Simulation summary

When breakdown of CCHCO already adsorbed on iridium (111) into CHC* and CO* is calculated with harmonic transition-state theory on optB88-vdW//rev-vdW-DF2 (remark: the same calculation in rev-vdW-DF2 missed its lab check on barriers), the log10(k_1/s⁻¹), forward step, T = 200 °C is 7.1, the log10(k_1/s⁻¹), forward step, T = 300 °C is 8.3, the log10(k_1/s⁻¹), forward step, T = 400 °C is 9.1 and the log10(k_rev/s⁻¹) at 300 °C, per site at unit coverages is 3.1.

When the elementary step C2H2* → 2CH* on the Ru(10-11) surface is calculated with harmonic transition-state theory on rev-vdW-DF2 (remark: this method missed its lab check on barriers), the log10(k_1/s⁻¹), forward step, T = 200 °C is 9.4, the log10(k_1/s⁻¹), forward step, T = 300 °C is 10.0, the log10(k_1/s⁻¹), forward step, T = 400 °C is 10.5, the log10(k_rev/s⁻¹) at 300 °C, per site at unit coverages is -1.0 and the log10 γ at 300 °C, γ = reaction probability per gas-surface collision is 0.0.

When the reaction cyclo[CCHCHCHCHCH]* → CHCHCHCHCHC* on Si-terminated tetragonal MoSi2(112) is calculated with harmonic transition-state theory on optB88-vdW//rev-vdW-DF2 (remark: the same calculation in rev-vdW-DF2 missed its lab check on barriers; the surface itself rearranges; a much lower path may exist), the log10(k_1/s⁻¹), forward step, T = 200 °C is -12.2, the log10(k_1/s⁻¹), forward step, T = 300 °C is -8.0, the log10(k_1/s⁻¹), forward step, T = 400 °C is -5.0 and the base-10 logarithm of the reverse reaction rate constant in s⁻¹ at 300 °C is -1.0.

We ran harmonic transition-state theory on rev-vdW-DF2 on the surface reaction RhF4_ads → RhF3_ads + F_ads on single-crystal Rh(111) (remark: this method missed its lab check on barriers) and found that its log10(k_1/s⁻¹), forward step, T = 200 °C is 6.8, its log10(k_1/s⁻¹), forward step, T = 300 °C is 7.9, its log10(k_1/s⁻¹), forward step, T = 400 °C is 8.7 and its log10(k_rev/s⁻¹) at 300 °C, per site at unit coverages is 8.4.

We ran harmonic transition-state theory on rev-vdW-DF2 on the surface reaction CH3NH2_ads → CH2NH2_ads + H_ads on single-crystal Mo(110) (remark: this method missed its lab check on barriers) and found that its log10(k_1/s⁻¹), forward step, T = 200 °C is 6.3, its log10(k_1/s⁻¹), forward step, T = 300 °C is 7.3, its log10(k_1/s⁻¹), forward step, T = 400 °C is 8.0, its log10(k_rev/s⁻¹) at 300 °C, per site at unit coverages is 1.9 and its log10 γ at 300 °C, γ = reaction probability per gas-surface collision is 0.0.

When the reaction Mo(N(CH3)2)2(NH2)* → Mo(N(CH3)2)2* + NH2* on Mo/N-terminated β-Mo2N(001) is calculated with harmonic transition-state theory on rev-vdW-DF2 (remark: this method missed its lab check on barriers), the log10(k_1/s⁻¹), forward step, T = 200 °C is 4.6, the log10(k_1/s⁻¹), forward step, T = 300 °C is 5.8, the log10(k_1/s⁻¹), forward step, T = 400 °C is 6.7 and the log10(k_rev/s⁻¹) at 300 °C, per site at unit coverages is 5.6.

We ran harmonic transition-state theory on r²SCAN+rVV10//rev-vdW-DF2 on the reaction Al(EtCp)(CH3)2* → Al(CH3)2* + (EtCp)* on Al/Co-terminated CoAl(110) (remark: the same calculation in rev-vdW-DF2 missed its lab check on barriers; the energy of spin polarization is rev-vdW-DF2's; only an estimate, as no saddle converged; the slab's lower magnetic state isn't used) and found that its log10(k_1/s⁻¹), forward step, T = 200 °C is 10.5, its log10(k_1/s⁻¹), forward step, T = 300 °C is 11.1, its log10(k_1/s⁻¹), forward step, T = 400 °C is 11.6, its log10(k_rev/s⁻¹) at 300 °C, per site at unit coverages is 10.2 and its log10 γ at 300 °C, γ = reaction probability per gas-surface collision is 0.0.

When the reaction H2* → 2 H* on Al/Ni-terminated NiAl(110) precovered with 12.8 Al per nm² (0.94 nm² cell) is calculated with harmonic transition-state theory on rev-vdW-DF2 (remark: this method missed its lab check on clean surfaces' barriers), the log10(k_1/s⁻¹), forward step, T = 200 °C is 0.3, the log10(k_1/s⁻¹), forward step, T = 300 °C is 1.9, the log10(k_1/s⁻¹), forward step, T = 400 °C is 3.0, the log10(k_rev/s⁻¹) at 300 °C, per site at unit coverages is 4.2 and the log10 γ at 300 °C, γ = reaction probability per gas-surface collision is -9.6.

When the dissociation of adsorbed CHCCH into adsorbed CHC and CH on the Si-terminated CoSi2(111) surface is calculated with harmonic transition-state theory on rev-vdW-DF2 (remark: this method missed its lab check on barriers), the log10(k_1/s⁻¹), forward step, T = 200 °C is -0.8, the log10(k_1/s⁻¹), forward step, T = 300 °C is 1.6, the log10(k_1/s⁻¹), forward step, T = 400 °C is 3.3 and the log10(k_rev/s⁻¹) at 300 °C, per site at unit coverages is 9.6.

We ran harmonic transition-state theory on optB88-vdW//rev-vdW-DF2 on the reaction HCHO* → HCO* + H* on Cu(111) (remark: the same calculation in rev-vdW-DF2 missed its lab check on barriers) and found that its log10(k_1/s⁻¹), forward step, T = 200 °C is 6.1, its log10(k_1/s⁻¹), forward step, T = 300 °C is 7.4, its log10(k_1/s⁻¹), forward step, T = 400 °C is 8.3, its log10(k_rev/s⁻¹) at 300 °C, per site at unit coverages is 8.6 and its log10 γ at 300 °C, γ = reaction probability per gas-surface collision is -7.0.

We ran harmonic transition-state theory on RPBE//rev-vdW-DF2 on the reaction NiCp2* → Ni(Cp)* + (Cp)* on Ni/Si-terminated NiSi(111) precovered with 1.9 (Cp) per nm² (1.54 nm² cell) (remark: DFT didn't follow the whole path; may be too fast, as any rise to the separated fragments isn't counted) and found that its log10(k_1/s⁻¹), forward step, T = 200 °C is -6.5, its log10(k_1/s⁻¹), forward step, T = 300 °C is -3.1 and its log10(k_1/s⁻¹), forward step, T = 400 °C is -0.7.

We ran harmonic transition-state theory on optB88-vdW//rev-vdW-DF2 on the reaction cyclo[CCCHCHCH]* → CHCHCHCC* on Al-terminated θ-CuAl2(001) (remark: the same calculation in rev-vdW-DF2 missed its lab check on barriers; the surface itself rearranges) and found that its log10(k_1/s⁻¹), forward step, T = 200 °C is -3.1, its log10(k_1/s⁻¹), forward step, T = 300 °C is -0.3 and its log10(k_1/s⁻¹), forward step, T = 400 °C is 1.8.

When the reaction Ta((CH3)3CN)(N(CH3)2)3(NH3)* → Ta((CH3)3CN)(N(CH3)2)3(NH2)* + H* on N-terminated ε-TaN(10-11) is calculated with harmonic transition-state theory on r²SCAN+rVV10//rev-vdW-DF2 (remark: the same calculation in rev-vdW-DF2 missed its lab check on barriers; further bonds break past the saddle), the log10(k_1/s⁻¹), forward step, T = 200 °C is 10.6, the log10(k_1/s⁻¹), forward step, T = 300 °C is 11.1, the log10(k_1/s⁻¹), forward step, T = 400 °C is 11.4 and the log10(k_rev/s⁻¹) at 300 °C, per site at unit coverages is -6.6.

We ran harmonic transition-state theory on optB88-vdW//rev-vdW-DF2 on the reaction Co(acac)2* → Co(CH3C(O)CHC(CH2)O)(acac)* + H* on Co/Si-terminated CoSi(100) (acac: acetylacetonate) (remark: the same calculation in rev-vdW-DF2 missed its lab check on barriers) and found that its log10(k_1/s⁻¹), forward step, T = 200 °C is 4.9, its log10(k_1/s⁻¹), forward step, T = 300 °C is 6.0, its log10(k_1/s⁻¹), forward step, T = 400 °C is 6.8, its log10(k_rev/s⁻¹) at 300 °C, per site at unit coverages is 9.9 and its log10 γ at 300 °C, γ = reaction probability per gas-surface collision is 0.0.

We ran harmonic transition-state theory on RPBE//rev-vdW-DF2 on the Al(C2H5)3* + TiBr4* ⟶ Al(C2H5)3Br* + TiBr3* step at the Al-terminated γ-TiAl (110) slab (remark: the saddle is only one stage's, and another may be higher; DFT didn't follow the whole path) and found that its log₁₀(k_1/s⁻¹), forward step, per site with θ = 1 for each adsorbed reactant, T = 200 °C is 10.2, its log₁₀(k_1/s⁻¹), forward step, per site with θ = 1 for each adsorbed reactant, T = 300 °C is 10.9 and its log₁₀(k_1/s⁻¹), forward step, per site with θ = 1 for each adsorbed reactant, T = 400 °C is 11.4.

We ran harmonic transition-state theory on r²SCAN+rVV10//rev-vdW-DF2 on the reaction IrF4* → IrF3* + F* on Al/Ir-terminated IrAl(110) (remark: the same calculation in rev-vdW-DF2 missed its lab check on barriers; the saddle has no imaginary mode on a rigid slab; further bonds break past the saddle) and found that its log10(k_1/s⁻¹), forward step, T = 200 °C is 6.7, its log10(k_1/s⁻¹), forward step, T = 300 °C is 8.0, its log10(k_1/s⁻¹), forward step, T = 400 °C is 9.0 and its log10(k_rev/s⁻¹) at 300 °C, per site at unit coverages is 5.6.

We ran harmonic transition-state theory on RPBE//rev-vdW-DF2 on the reaction AlH(CH3)2* + TaCl5* → AlH(CH3)2Cl* + TaCl4* on the Al-terminated Al3Ta(110) surface and found that its log₁₀(k_1/s⁻¹), forward step, per site with θ = 1 for each adsorbed reactant, T = 200 °C is 5.4, its log₁₀(k_1/s⁻¹), forward step, per site with θ = 1 for each adsorbed reactant, T = 300 °C is 6.6 and its log₁₀(k_1/s⁻¹), forward step, per site with θ = 1 for each adsorbed reactant, T = 400 °C is 7.4.

When the reaction Ni(iPr-dad)2* → Ni(CH3CH(CH3)NCHCNCH(CH3)CH3)(iPr-dad)* + H* on Si-terminated NiSi2(111) (iPr-dad: 1,4-diisopropyl-1,4-diazabutadiene) is calculated with harmonic transition-state theory on r²SCAN+rVV10//rev-vdW-DF2 (remark: the same calculation in rev-vdW-DF2 missed its lab check on barriers), the log10(k_1/s⁻¹), forward step, T = 200 °C is 0.9, the log10(k_1/s⁻¹), forward step, T = 300 °C is 2.9, the log10(k_1/s⁻¹), forward step, T = 400 °C is 4.4, the log10(k_rev/s⁻¹) at 300 °C, per site at unit coverages is -19.0 and the log10 γ at 300 °C, γ = reaction probability per gas-surface collision is -4.2.

We ran harmonic transition-state theory on rev-vdW-DF2 on the reaction Ru(Me-amd)* + H* → Ru* + HMe-amd* on Ru/Si-terminated CsCl-type RuSi(110) (HMe-amd: N,N'-dimethylacetamidine, Me-amd: N,N'-dimethylacetamidinate) (remark: this method missed its lab check on barriers; only an estimate, as no saddle converged) and found that its log₁₀(k_1/s⁻¹), forward step, per site with θ = 1 for each adsorbed reactant, T = 200 °C is -1.1, its log₁₀(k_1/s⁻¹), forward step, per site with θ = 1 for each adsorbed reactant, T = 300 °C is 1.1, its log₁₀(k_1/s⁻¹), forward step, per site with θ = 1 for each adsorbed reactant, T = 400 °C is 2.6 and its log10(k_rev/s⁻¹) at 300 °C, per site at unit coverages is 8.1.

We ran harmonic transition-state theory on r²SCAN+rVV10//rev-vdW-DF2 on NH3* + I* → NH2* + HI* on Al3Sc(111) (Al/Sc termination) (remark: the same calculation in rev-vdW-DF2 missed its lab check on barriers) and found that its log₁₀(k_1/s⁻¹), forward step, per site with θ = 1 for each adsorbed reactant, T = 200 °C is -4.7, its log₁₀(k_1/s⁻¹), forward step, per site with θ = 1 for each adsorbed reactant, T = 300 °C is -1.8, its log₁₀(k_1/s⁻¹), forward step, per site with θ = 1 for each adsorbed reactant, T = 400 °C is 0.2 and its log10(k_rev/s⁻¹) at 300 °C, per site at unit coverages is 10.4.

We ran harmonic transition-state theory on rev-vdW-DF2 on AlH(CH3)F(ads) → Al(CH3)F(ads) + H(ads) on Al-terminated RuAl(100) (remark: this method missed its lab check on barriers) and found that its log10(k_1/s⁻¹), forward step, T = 200 °C is 3.2, its log10(k_1/s⁻¹), forward step, T = 300 °C is 5.0, its log10(k_1/s⁻¹), forward step, T = 400 °C is 6.4, its log10(k_rev/s⁻¹) at 300 °C, per site at unit coverages is 11.3 and its log10 γ at 300 °C, γ = reaction probability per gas-surface collision is 0.0.

We ran harmonic transition-state theory on rev-vdW-DF2 on *SiF2I → *SiF2 + *I on C54-TiSi2(111) (Si-terminated) (remark: this method missed its lab check on barriers) and found that its log10(k_1/s⁻¹), forward step, T = 200 °C is 11.4, its log10(k_1/s⁻¹), forward step, T = 300 °C is 11.5, its log10(k_1/s⁻¹), forward step, T = 400 °C is 11.7 and its log10(k_rev/s⁻¹) at 300 °C, per site at unit coverages is 10.3.

We ran harmonic transition-state theory on RPBE//rev-vdW-DF2 on the surface reaction Al(CH3)3F_ads → Al(CH3)3_ads + F_ads on single-crystal W(110) (remark: a pose with a barely broken bond is lower; only an estimate, as no saddle converged) and found that its log10(k_1/s⁻¹), forward step, T = 200 °C is 11.6, its log10(k_1/s⁻¹), forward step, T = 300 °C is 11.9 and its log10(k_1/s⁻¹), forward step, T = 400 °C is 12.0.

We ran harmonic transition-state theory on r²SCAN+rVV10//rev-vdW-DF2 on the reaction TaCp(CO)4* → Ta(CO)4* + (Cp)* on Si-terminated TaSi2(10-12) (remark: the same calculation in rev-vdW-DF2 missed its lab check on barriers; the surface itself rearranges; DFT didn't follow the whole path) and found that its log10(k_1/s⁻¹), forward step, T = 200 °C is 0.8, its log10(k_1/s⁻¹), forward step, T = 300 °C is 3.0, its log10(k_1/s⁻¹), forward step, T = 400 °C is 4.6, its log10(k_rev/s⁻¹) at 300 °C, per site at unit coverages is -3.8 and its log10 γ at 300 °C, γ = reaction probability per gas-surface collision is -4.8.